Simulation summary

With DFT-HSE06, we obtain for a neutral O interstitial in Nb2MoGa2 (space group P4/mbm) (30-atom cell) a N(E) within ~0.4 eV of EF of 0.321 states/eV per atom.
With PET-OMat-S (machine-learned potential), we obtain for monoclinic Sc₄Co₅RhSn₄ (space group Pm, No. 6) an E_f of -0.50 eV atom⁻¹.
With SOGGA11, we obtain for In substituting for Hg in HgS (space group P42/mnm) (1 in 16) (remark: doubtful) a ΔE_sub of -0.37 eV.
With DFT-PBEsol, we obtain for monoclinic ordered Cs₀.₅K₀.₅IO₃ (space group Pm, No. 6) a K0 of 25 GPa.
With DFT-PBEsol, we obtain for the (100) surface of ScIn3AlN5 (space group Imm2) (6.9 Å film) a conduction band minimum below the vacuum level of 4.35 eV.
With SOGGA11, we obtain for a neutral vacancy on the nitrogen sublattice in tetragonal MgRh₂NiN (space group P4/mmm, No. 123) (30-atom cell, from the pure elements) (remark: doubtful: it includes the strain energy of another functional's geometry) a defect formation enthalpy ΔHf of -0.38 eV.
With r2SCAN+rVV10, we obtain for a neutral strontium-on-indium antisite defect (6-fold site) in cubic SrIn₅ (space group F-43m, No. 216) (24-atom cell) a N(E) within ~0.4 eV of EF of 0.460 states/eV per atom.
Calculations on monoclinic FrCsH₂O₂ (space group Cm, No. 8) with DFT-HSE06 yield a K0 of 11 GPa.